First-principles data

formula	symmetry	functional	result
CuFeV4O12	C2	r2SCAN+U	density of states effective mass for electrons 5.1 m_0; 300 K effective density of conduction-band states N_C 2.9e+20 cm^-3; separation between the lowest conduction band and the next one of the same spin 0.05 eV; hole effective mass 30 m_0; hole density-of-states effective mass 15 m_0; effective density of states in the valence band at 300 K 1.5e+21 cm^-3
BaLuCuSe3	Cmcm	r2SCAN+rVV10	density of states effective mass for electrons 0.60 m_0; 300 K effective density of conduction-band states N_C 1.2e+19 cm^-3; energy separation to the next conduction band 0.51 eV; hole effective mass 0.68 m_0; hole density-of-states effective mass 0.76 m_0; effective density of states in the valence band at 300 K 1.7e+19 cm^-3
K3CrW2O9	P-3m1	r2SCAN+U	density of states effective mass for electrons 3.0 m_0; 300 K effective density of conduction-band states N_C 1.3e+20 cm^-3; separation between the lowest conduction band and the next one of the same spin 0.07 eV; hole effective mass 3.1 m_0; hole density-of-states effective mass 6.1 m_0; effective density of states in the valence band at 300 K 3.8e+20 cm^-3
C10H8N4O6V	P2_1	r2SCAN+rVV10	density of states effective mass for electrons 6.2 m_0; 300 K effective density of conduction-band states N_C 3.8e+20 cm^-3; separation between the lowest conduction band and the next one of the same spin 0.00 eV; energy separation to the opposite-spin conduction band minimum 0.26 eV; hole density-of-states effective mass 17 m_0; effective density of states in the valence band at 300 K 1.7e+21 cm^-3
ErPS4	I4_1/acd	r2SCAN	density of states effective mass for electrons 3.7 m_0; 300 K effective density of conduction-band states N_C 1.8e+20 cm^-3; energy separation to the next conduction band 0.00 eV; hole effective mass 1.5 m_0; hole density-of-states effective mass 2.3 m_0; effective density of states in the valence band at 300 K 8.5e+19 cm^-3
NH4AgMoS4	I-4	r2SCAN+rVV10	density of states effective mass for electrons 2.3 m_0; 300 K effective density of conduction-band states N_C 8.5e+19 cm^-3; energy separation to the next conduction band 0.05 eV; hole effective mass 2.0 m_0; hole density-of-states effective mass 8.3 m_0; effective density of states in the valence band at 300 K 6e+20 cm^-3
Pb6(Te2O6)(TeO3)2Br4	C2/m	r2SCAN	density of states effective mass for electrons 0.75 m_0; 300 K effective density of conduction-band states N_C 1.6e+19 cm^-3; energy separation to the next conduction band 0.30 eV; hole effective mass 3.2 m_0; hole density-of-states effective mass 5.7 m_0; effective density of states in the valence band at 300 K 3.4e+20 cm^-3
CsRbGa2Cl8	R-3	r2SCAN+rVV10	density of states effective mass for electrons 0.59 m_0; 300 K effective density of conduction-band states N_C 1.1e+19 cm^-3; energy separation to the next conduction band 0.55 eV; hole effective mass 9.6 m_0; hole density-of-states effective mass 14 m_0; effective density of states in the valence band at 300 K 1.3e+21 cm^-3